DFT results

Q: What does DFT-PBEsol give for a sheet of Nb2Se2STe?
A: The average distance from each atom to its closest neighbor is 2.542 angstrom, the thickness between the outermost atoms is 3.477 angstrom, the a-axis length is 3.428 angstrom, the b-axis length is 5.985 angstrom and the mean distance d_avg of the 6 nearest atoms from the Nb site is 2.604 angstrom.

Task: estimate the DFT-PBE result for a sheet of WSeTe (+0.8% biaxial strain in its plane).
Answer: average distance from each atom to its closest neighbor 2.626 angstrom, thickness between the outermost atoms 3.478 angstrom, minimum distance from Te to its nearest neighbors 2.733 angstrom and maximum first-shell bond length around tellurium 2.733 angstrom

Task: estimate the DFT-PBEsol result for a sheet of InNbN2Br2.
Answer: average distance from each atom to its closest neighbor 2.262 angstrom, thickness between the outermost atoms 5.928 angstrom, a-axis length 3.586 angstrom, b-axis length 3.922 angstrom and mean distance d_avg of the 4 nearest atoms from the In site 2.275 angstrom

Q: What does DFT-PBEsol give for trigonal ordered Mg0.25Zn0.75S in #156 (under biaxial strain of +1.5% in the (0001) plane, other dimensions fixed)?
A: The average distance from each atom to its closest neighbor is 2.350 angstrom, the minimum distance from Mg to its nearest neighbors is 2.415 angstrom and the maximum first-shell bond length around magnesium is 2.472 angstrom.

Q: What does DFT-PBE give for Pb2TiMnO6 in P4/mmm (+2% biaxial strain in the (001) plane, other dimensions held)?
A: The average distance from each atom to its closest neighbor is 2.123 angstrom, the minimum distance from Mn to its nearest neighbors is 1.899 angstrom and the maximum first-shell bond length around manganese is 2.007 angstrom.

Task: estimate the DFT-PBE result for tetragonal AlLaGe in #109 (+1.5% [110] uniaxial strain, lateral dimensions fixed).
Answer: average distance from each atom to its closest neighbor 2.764 angstrom, minimum distance from Al to its nearest neighbors 2.489 angstrom and maximum first-shell bond length around aluminum 2.525 angstrom

Task: estimate the DFT-PBE result for a two-dimensional structure of ordered VCl1.5Br1.5.
Answer: average distance from each atom to its closest neighbor 2.443 angstrom, thickness between the outermost atoms 2.822 angstrom, a-axis length 6.434 angstrom and mean distance d_avg of the 6 nearest atoms from the V site 2.463 angstrom

Q: What does DFT-PBEsol give for InAl5N6 in P3m1 (+3.6% shear strain between [0001] and [11-20])?
A: The average distance from each atom to its closest neighbor is 1.907 angstrom, the minimum distance from N to its nearest neighbors is 1.876 angstrom and the maximum first-shell bond length around nitrogen is 2.062 angstrom.

Q: What does PBE+D3(BJ) give for monoclinic MoW3Se4Te3S in #6 (+2.25% [100]/[010] shear strain)?
A: The average distance from each atom to its closest neighbor is 2.544 angstrom, the minimum distance from Se to its nearest neighbors is 2.523 angstrom and the maximum first-shell bond length around selenium is 2.557 angstrom.

Task: estimate the PBE+D3(BJ) result for VSn2Se6 in P-3m1 (+2.25% shear strain between [11-20] and [0001]).
Answer: average distance from each atom to its closest neighbor 2.649 angstrom, minimum distance from Sn to its nearest neighbors 2.696 angstrom and maximum first-shell bond length around tin 2.710 angstrom

Q: What does DFT-PBEsol give for CdZnS2 in Cm (+1% uniaxial strain along [001], other dimensions held)?
A: The average distance from each atom to its closest neighbor is 2.378 angstrom, the minimum distance from S to its nearest neighbors is 2.325 angstrom and the maximum first-shell bond length around sulfur is 2.526 angstrom.

Task: estimate the DFT-PBE result for a sheet of Sc2SeTe2 (+1% uniaxial strain in its plane, at right angles to a shortest lattice vector).
Answer: average distance from each atom to its closest neighbor 2.796 angstrom, thickness between the outermost atoms 6.676 angstrom, minimum distance from Se to its nearest neighbors 2.642 angstrom, maximum first-shell bond length around selenium 2.649 angstrom and in-plane lateral strain -0.232 %